First-principles data

Within SevenNet-0 (machine-learned potential), BaCu2Sn [R-3m] is found to have a stiffness matrix element C44 of 13.80 GPa, a ν_VRH of 0.337, an isotropic aggregate VP of 3.333 km s⁻¹, a S-wave velocity of the polycrystalline material of 1.653 km s⁻¹ and an elastic-constant Debye temperature TD of 188.4 K.
tetragonal InAs [P4_2/mnm] was studied in PET-OMAD-S (machine-learned potential), where its stiffness matrix element C44 equals 18.02 GPa, its ν_VRH equals 0.363, its empirical-model Hv equals 2.223 GPa, its isotropic aggregate VP equals 3.609 km s⁻¹, its S-wave velocity of the polycrystalline material equals 1.671 km s⁻¹ and its elastic-constant Debye temperature TD equals 180.6 K. In the lab, InAs (F-43m) shows a Poisson's ratio of 0.3, a longitudinal speed of sound of 4.35 km/s and a transverse speed of sound of 2.35 km/s. In the lab, InAs (cubic, F-43m) shows a Debye temperature of 251 K. In the lab, InAs (sphalerite, F-43m) shows a Vickers hardness of 3.3 GPa.
Within PET-MAD-S 1.6 (machine-learned potential), tetragonal MgPt2In [P4/mmm] is found to have a stiffness matrix element C44 of 67.64 GPa, a ν_VRH of 0.328, an isotropic aggregate VP of 3.969 km s⁻¹, a S-wave velocity of the polycrystalline material of 2.008 km s⁻¹ and an elastic-constant Debye temperature TD of 263.1 K.
rhombohedral Pb2Zn2S3Se [R-3m] was studied in PET-OMAD-S (machine-learned potential), where its stiffness matrix element C44 equals 38.16 GPa, its ν_VRH equals 0.325, its isotropic aggregate VP equals 3.832 km s⁻¹, its S-wave velocity of the polycrystalline material equals 1.949 km s⁻¹ and its elastic-constant Debye temperature TD equals 236.3 K.
Within DFT (PBEsol), YScInGa [F-43m] is found to have a stiffness matrix element C44 of 51.30 GPa and a ν_VRH of 0.341.
rhombohedral Pb2Sn2SeTe3 [R3m] was studied in MACE-MPA-0 (machine-learned potential), where its stiffness matrix element C44 equals 17.50 GPa, its ν_VRH equals 0.295, its isotropic aggregate VP equals 2.728 km s⁻¹, its S-wave velocity of the polycrystalline material equals 1.471 km s⁻¹ and its elastic-constant Debye temperature TD equals 152.7 K.
Within PET-OMat-S (machine-learned potential), B5N2P2As [I-4m2] is found to have a stiffness matrix element C44 of 175.4 GPa, a ν_VRH of 0.173, an empirical-model Hv of 24.15 GPa, an isotropic aggregate VP of 10.41 km s⁻¹, a S-wave velocity of the polycrystalline material of 6.545 km s⁻¹ and an elastic-constant Debye temperature TD of 1005 K.
Within GFN1-xTB (tight binding), trigonal SnGeSi4 [P3m1] is found to have a stiffness matrix element C44 of 29.51 GPa, a ν_VRH of 0.305, an empirical-model Hv of 4.992 GPa, an isotropic aggregate VP of 5.785 km s⁻¹, a S-wave velocity of the polycrystalline material of 3.065 km s⁻¹ and an elastic-constant Debye temperature TD of 354.1 K.
rhombohedral HgAsP [R3m] was studied in DFT (PBEsol), where its stiffness matrix element C44 equals 3.88 GPa and its ν_VRH equals 0.294.
Within PET-OMat-S (machine-learned potential), tetragonal PtAl4Si [P4/mmm] is found to have a stiffness matrix element C44 of 52.44 GPa, a ν_VRH of 0.320, an isotropic aggregate VP of 5.222 km s⁻¹, a S-wave velocity of the polycrystalline material of 2.689 km s⁻¹ and an elastic-constant Debye temperature TD of 344.2 K.
tetragonal CdZnSnSe4 [I-4] was studied in PET-MAD-S 1.6 (machine-learned potential), where its stiffness matrix element C44 equals 27.18 GPa, its ν_VRH equals 0.263, its isotropic aggregate VP equals 3.326 km s⁻¹, its S-wave velocity of the polycrystalline material equals 1.886 km s⁻¹ and its elastic-constant Debye temperature TD equals 206.9 K.
Within PET-OMat-S (machine-learned potential), hexagonal ScAu4Sn [P6/mmm] is found to have a stiffness matrix element C44 of 7.74 GPa, a ν_VRH of 0.461, an isotropic aggregate VP of 2.789 km s⁻¹, a S-wave velocity of the polycrystalline material of 0.752 km s⁻¹ and an elastic-constant Debye temperature TD of 94.13 K.
trigonal RbNaZn2P2 [P-3m1] was studied in PET-OMat-S (machine-learned potential), where its stiffness matrix element C44 equals 15.60 GPa, its ν_VRH equals 0.222, its isotropic aggregate VP equals 4.615 km s⁻¹, its S-wave velocity of the polycrystalline material equals 2.759 km s⁻¹ and its elastic-constant Debye temperature TD equals 316.6 K.
Within DFT (PBEsol), In5As3Sb2 [R3m] is found to have a stiffness matrix element C44 of 20.36 GPa, a ν_VRH of 0.304, an empirical-model Hv of 3.345 GPa, an isotropic aggregate VP of 3.739 km s⁻¹, a S-wave velocity of the polycrystalline material of 1.983 km s⁻¹ and an elastic-constant Debye temperature TD of 210.7 K.
Within PET-OMAD-S (machine-learned potential), rhombohedral ZrTi2VN4 [R3m] is found to have a stiffness matrix element C44 of 185.7 GPa, a ν_VRH of 0.273, an isotropic aggregate VP of 8.549 km s⁻¹, a S-wave velocity of the polycrystalline material of 4.780 km s⁻¹ and an elastic-constant Debye temperature TD of 743.6 K.
Within PET-OMat-S (machine-learned potential), tetragonal YIrP2 [I-4m2] is found to have a stiffness matrix element C44 of 76.62 GPa, a ν_VRH of 0.312, an isotropic aggregate VP of 5.167 km s⁻¹, a S-wave velocity of the polycrystalline material of 2.702 km s⁻¹ and an elastic-constant Debye temperature TD of 340.6 K.
MgZnSe2 [R-3m] was studied in PET-MAD-S 1.6 (machine-learned potential), where its stiffness matrix element C44 equals 29.46 GPa, its ν_VRH equals 0.307, its isotropic aggregate VP equals 4.666 km s⁻¹, its S-wave velocity of the polycrystalline material equals 2.460 km s⁻¹ and its elastic-constant Debye temperature TD equals 303.0 K.
rhombohedral K2BaSnI6 [R3] was studied in MACE-MPA-0 (machine-learned potential), where its stiffness matrix element C44 equals 5.52 GPa, its ν_VRH equals 0.361, its isotropic aggregate VP equals 2.310 km s⁻¹, its S-wave velocity of the polycrystalline material equals 1.078 km s⁻¹ and its elastic-constant Debye temperature TD equals 97.72 K.
cubic RhSi2 [Fm-3m] was studied in HISS, where its stiffness matrix element C44 equals 27.82 GPa, its ν_VRH equals 0.463, its isotropic aggregate VP equals 5.873 km s⁻¹, its S-wave velocity of the polycrystalline material equals 1.542 km s⁻¹ and its elastic-constant Debye temperature TD equals 214.6 K.
trigonal In2Ga4N3Sb3 [P3m1] was studied in PET-OMat-S (machine-learned potential), where its stiffness matrix element C44 equals 19.27 GPa, its ν_VRH equals 0.384, its isotropic aggregate VP equals 3.684 km s⁻¹, its S-wave velocity of the polycrystalline material equals 1.598 km s⁻¹ and its elastic-constant Debye temperature TD equals 193.0 K.
Within PET-OMAD-S (machine-learned potential), rhombohedral SrCaPI [R3m] is found to have a stiffness matrix element C44 of 17.79 GPa, a ν_VRH of 0.242, an isotropic aggregate VP of 3.834 km s⁻¹, a S-wave velocity of the polycrystalline material of 2.238 km s⁻¹ and an elastic-constant Debye temperature TD of 235.6 K.
tetragonal YScInAl [P4mm] was studied in SevenNet-0 (machine-learned potential), where its stiffness matrix element C44 equals 20.97 GPa and its ν_VRH equals 0.430.
tetragonal Hg2SnSiAs4 [I-42m] was studied in SevenNet-0 (machine-learned potential), where its stiffness matrix element C44 equals 15.17 GPa, its ν_VRH equals 0.383, its isotropic aggregate VP equals 3.196 km s⁻¹, its S-wave velocity of the polycrystalline material equals 1.393 km s⁻¹ and its elastic-constant Debye temperature TD equals 154.7 K.
tetragonal AgCu5 [P4/mmm] was studied in PET-OMAD-S (machine-learned potential), where its stiffness matrix element C44 equals 77.83 GPa, its ν_VRH equals 0.348, its isotropic aggregate VP equals 4.671 km s⁻¹, its S-wave velocity of the polycrystalline material equals 2.253 km s⁻¹ and its elastic-constant Debye temperature TD equals 326.9 K.
ZrWGeSi3 [P4mm] was studied in PET-OMAD-S (machine-learned potential), where its stiffness matrix element C44 equals 136.6 GPa, its ν_VRH equals 0.224, its isotropic aggregate VP equals 6.134 km s⁻¹, its S-wave velocity of the polycrystalline material equals 3.656 km s⁻¹ and its elastic-constant Debye temperature TD equals 487.6 K.
tetragonal La2Ru4ZnSi3 [P-4m2] was studied in PET-OMat-S (machine-learned potential), where its stiffness matrix element C44 equals 43.67 GPa, its ν_VRH equals 0.359, its isotropic aggregate VP equals 5.056 km s⁻¹, its S-wave velocity of the polycrystalline material equals 2.373 km s⁻¹ and its elastic-constant Debye temperature TD equals 303.9 K.
Within MACE-MPA-0 (machine-learned potential), tetragonal Nb3V3C5N [P4/mmm] is found to have a stiffness matrix element C44 of 119.9 GPa, a ν_VRH of 0.269, an isotropic aggregate VP of 8.537 km s⁻¹, a S-wave velocity of the polycrystalline material of 4.802 km s⁻¹ and an elastic-constant Debye temperature TD of 731.6 K.
Within DFT (PBEsol), tetragonal In2Al2AsBi3 [P-4m2] is found to have a stiffness matrix element C44 of 23.14 GPa, a ν_VRH of 0.320, an isotropic aggregate VP of 3.262 km s⁻¹, a S-wave velocity of the polycrystalline material of 1.677 km s⁻¹ and an elastic-constant Debye temperature TD of 175.8 K.
Within PET-OMat-S (machine-learned potential), rhombohedral Zr2GaN [R-3m] is found to have a stiffness matrix element C44 of 66.11 GPa, a ν_VRH of 0.285, an isotropic aggregate VP of 5.706 km s⁻¹, a S-wave velocity of the polycrystalline material of 3.129 km s⁻¹ and an elastic-constant Debye temperature TD of 410.3 K.
Within PET-OMat-S (machine-learned potential), trigonal RbAlGeBr6 [P312] is found to have a stiffness matrix element C44 of 5.04 GPa, a ν_VRH of 0.329, an isotropic aggregate VP of 2.479 km s⁻¹, a S-wave velocity of the polycrystalline material of 1.253 km s⁻¹ and an elastic-constant Debye temperature TD of 126.1 K.
Within DFT (PBEsol), cubic MgZrIrCo [F-43m] is found to have a stiffness matrix element C44 of 90.81 GPa, a ν_VRH of 0.307, an isotropic aggregate VP of 5.178 km s⁻¹, a S-wave velocity of the polycrystalline material of 2.732 km s⁻¹ and an elastic-constant Debye temperature TD of 367.0 K.
Within PET-MAD-S 1.6 (machine-learned potential), trigonal RbLiTeCl6 [P312] is found to have a stiffness matrix element C44 of 7.57 GPa, a ν_VRH of 0.296, an isotropic aggregate VP of 3.017 km s⁻¹, a S-wave velocity of the polycrystalline material of 1.624 km s⁻¹ and an elastic-constant Debye temperature TD of 171.3 K.